{"compound": "C2H7Cl2MnNO2", "space_group": "C2/c", "method": "r2SCAN+U+rVV10", "average electron effective mass [mₑ]": 7.20}